Calculated properties

* In2Ga3AlSb6 [P3m1, No. 156], -0.5% equibiaxial strain in (0001): PET-MAD-S 1.6 (machine-learned potential) E_strain 0.479 meV atom⁻¹, average in-plane stress (tensile positive) -0.511 GPa
* GeSi3 [P2/m], -0.5% uniaxial strain along [100]: PET-OMAD-S (machine-learned potential) E_strain 0.274 meV atom⁻¹, uniaxial stress (tension positive) -0.844 GPa
* NbW2Mo3 [Cmm2, No. 35], +3% equibiaxial strain in (010): PET-MAD-S 1.6 (machine-learned potential) E_strain 29.81 meV atom⁻¹, average in-plane stress (tensile positive) 9.470 GPa
* TiNbGeSi3 [C2, No. 5], under uniaxial strain of +1% in the [100] direction, other dimensions fixed: PBE (remark: doubtful: it includes the strain energy of another functional's geometry) E_strain -2.962 meV atom⁻¹
* PtPdSi2 [Pmn2_1, No. 31], under uniaxial strain of +1.5% in the [010] direction: PET-MAD-S 1.6 (machine-learned potential) E_strain 1.477 meV atom⁻¹, uniaxial stress (tension positive) 2.158 GPa
* Li2TiWO6 [R3, No. 146], under uniaxial strain of -2.4% in the [0001] direction: PBE E_strain 3.868 meV atom⁻¹, uniaxial stress (tension positive) -4.740 GPa
* 3C-SiC, under uniaxial strain of +2% in the [001] direction, other dimensions fixed: PBE E_strain 4.866 meV atom⁻¹, uniaxial stress (tension positive) 7.548 GPa
* YScTa2O8 [P2], +1% uniaxial strain along [010]: MACE-MPA-0 (machine-learned potential) E_strain 0.465 meV atom⁻¹, uniaxial stress (tension positive) 1.199 GPa
* TiSiO4 [Cmmm, No. 65], +1% biaxial (001) strain at constant perpendicular cell length: PET-OMat-S (machine-learned potential) E_strain 2.818 meV atom⁻¹, average in-plane stress (tensile positive) 4.721 GPa
* Sn3Ge [P-4m2, No. 115], -0.8% equibiaxial strain in (001): PET-OMAD-S (machine-learned potential) E_strain 0.776 meV atom⁻¹, average in-plane stress (tensile positive) -0.469 GPa
* MgZn7O8 [Pm, No. 6], under uniaxial strain of +1.6% in the [010] direction: rigid-ion Morse (force field) E_strain 0.902 meV atom⁻¹, uniaxial stress (tension positive) 1.537 GPa
* NbP [I4_1md, No. 109], -2.4% biaxial (100) strain at constant perpendicular cell length: PBEsol E_strain 26.62 meV atom⁻¹, average in-plane stress (tensile positive) -11.86 GPa
* Heusler TiFe2Sn [Fm-3m], +3.38% shear strain between [001] and [110]: PET-OMat-S+D3(BJ) (machine-learned potential) E_strain 5.718 meV atom⁻¹, shear stress 4.088 GPa
* WMoSi4 [Cmme], +2% biaxial strain in the (010) plane: CHGNet 0.3.0 (machine-learned potential) E_strain 6.260 meV atom⁻¹, average in-plane stress (tensile positive) 3.715 GPa
* CdZn3Se3Te [Cm, No. 8], under uniaxial strain of -1.2% in the [010] direction: Stillinger-Weber (force field) E_strain 1.054 meV atom⁻¹, uniaxial stress (tension positive) -1.117 GPa
* HfMoSi2C4 [P3m1, No. 156], -1% equibiaxial strain in (0001): r2SCAN E_strain 3.227 meV atom⁻¹, average in-plane stress (tensile positive) -4.209 GPa
* ZnTe [P6_3mc, No. 186], -1% equibiaxial strain in (0001): Stillinger-Weber (force field) E_strain 1.528 meV atom⁻¹, average in-plane stress (tensile positive) -0.872 GPa
* PtNiSi2 [P2_1, No. 4], +3% equibiaxial strain in (001): PBE (remark: doubtful) E_strain 11.38 meV atom⁻¹
* Sn3GeO4 [P21], -2% biaxial strain in the (010) plane: rev-vdW-DF2 E_strain 4.626 meV atom⁻¹, average in-plane stress (tensile positive) -1.832 GPa
* K2BiCPO7 [P2_1/m, No. 11], under uniaxial strain of +4.5% in the [100] direction, other dimensions fixed: PET-MAD-S 1.6 (machine-learned potential) E_strain 5.157 meV atom⁻¹, uniaxial stress (tension positive) 2.067 GPa
* Ge3Si3N8 [Imm2, No. 44], +1% equibiaxial strain in (001): PET-OMat-S+D3(BJ) (machine-learned potential) E_strain 2.923 meV atom⁻¹, average in-plane stress (tensile positive) 4.953 GPa
* BaPdF4 [I4/mcm, No. 140], -0.75% equibiaxial strain in (110): PET-OMat-S (machine-learned potential) E_strain 0.506 meV atom⁻¹, average in-plane stress (tensile positive) -0.599 GPa
* Na5InSe2S2 [P2_1, No. 4], under uniaxial strain of -1% in the [001] direction: PET-MAD-S 1.6 (machine-learned potential) E_strain 0.168 meV atom⁻¹, uniaxial stress (tension positive) -0.208 GPa
* InAl3As4 [Amm2, No. 38], -0.5% equibiaxial strain in (010): r2SCAN E_strain 0.537 meV atom⁻¹, average in-plane stress (tensile positive) -0.728 GPa
* ZnSe, -2.25% biaxial (110) strain at constant perpendicular cell length: PET-OMAD-S (machine-learned potential) E_strain 10.87 meV atom⁻¹, average in-plane stress (tensile positive) -3.627 GPa
* Ti4CN3 [C2/m], -2% biaxial strain in the (010) plane: GFN1-xTB (tight binding) E_strain 9.858 meV atom⁻¹, average in-plane stress (tensile positive) -8.808 GPa
* ZrW3TiC5 [R3m, No. 160], +1.2% equibiaxial strain in (0001): PBEsol (remark: doubtful) E_strain 4.764 meV atom⁻¹
* antifluorite Li2S [Fm-3m, No. 225], +2% biaxial (001) strain at constant perpendicular cell length: AM05 E_strain 3.747 meV atom⁻¹, average in-plane stress (tensile positive) 1.882 GPa
* α-W2C [P-3m1, No. 164], +1.6% equibiaxial strain in (0001): MACE-MPA-0 (machine-learned potential) E_strain 8.225 meV atom⁻¹, average in-plane stress (tensile positive) 6.525 GPa
* In6PAs5 [P3m1], +1.2% biaxial strain in the (0001) plane: r²SCAN+D3(BJ)-ATM E_strain 3.101 meV atom⁻¹, average in-plane stress (tensile positive) 1.460 GPa
* In4GaP3As2 [R3m], +1.2% biaxial strain in the (0001) plane: PET-MAD-S 1.6 (machine-learned potential) E_strain 2.905 meV atom⁻¹, average in-plane stress (tensile positive) 1.473 GPa
* HfTeF2 [P4/mmm, No. 123], +2% equibiaxial strain in (001): PET-MAD-S 1.6 (machine-learned potential) E_strain 13.02 meV atom⁻¹, average in-plane stress (tensile positive) 4.132 GPa